Computed values

When a (2-1-12)-oriented surface of trigonal Na3PbTi2(CN2)6 in P-31m, no. 162 is calculated with DFT (r2SCAN), the γ_surf is 0.32 J/m².
We ran DFT (r2SCAN) on cubic CsAg in Pm-3m, no. 221 and found that its V/N is 43.6 Å^3/atom.
We ran r2SCAN+rVV10 on GeSbAsSe5 in Pna21 and found that its crystallographic density Dx is 5.19 g/cm³, its E_compound − E_competing phases is 8 meV per atom and its crystal binding energy relative to isolated atoms is 3.17 eV atom⁻¹.
We ran DFT (r2SCAN) on orthorhombic RbTiCdAs2 in Cmmm, no. 65 and found that its maximum on-site magnetic moment is 0.58 μB, its saturation magnetization is 0.00 T and its energy by which FM order is favored over the best competing order is -26 meV per magnetic atom.